{"compound": "Ba3TeO6 (barium orthotellurate)", "space_group": "No. 148", "method": "r2SCAN", "r2SCAN band gap before spin-orbit correction [eV]": 4.21}